Calculated properties

Task: estimate the r2SCAN, against HSE06's band edges result for Si-site vanadium in keatite silica.
Answer: defect's donor level, below the conduction-band bottom 4.37 eV, defect's acceptor level, above the valence-band top 5.15 eV, defect's deepest level, from the nearer band edge 3.20 eV, peak of the defect's emission 3.22 eV and defect's classical barrier to capture 2.27 eV